Computed values

According to PET-OMat-S (machine-learned potential), Pb1 Si2 Sn3 (Imm2, orthorhombic) has a volume of 31.8 Å³/atom.